DFT results

gaseous AlMe2(iBu), name: isobutyldimethylaluminium by ωB97M-V without VV10//ωB97X-D3(BJ) (remark: not checked against measurements) => isotropic static electronic polarizability 15.4 Å³
gaseous PH2(SiH3), name: (silyl)phosphine by ωB97M-V without VV10//ωB97X-D3(BJ) (remark: not checked against measurements) => isotropic static electronic polarizability 8.76 Å³
gaseous Sc(OH)3, name: trihydroxoscandium by ωB97M-V without VV10//ωB97X-D3(BJ) (remark: not checked against measurements) => isotropic static electronic polarizability 6.79 Å³
gaseous B(NHMe)3, name: tris(methylamino)borane by ωB97M-V without VV10//ωB97X-D3(BJ) (remark: not checked against measurements) => isotropic static electronic polarizability 11.9 Å³